Simulation summary

Task: estimate the r²SCAN+rVV10 result for RbScHf2Se6 (space group P-31m).
Answer: density 5.07 g/cm³, energy above competing phases -6 meV/atom and cohesive energy 5.16 eV/atom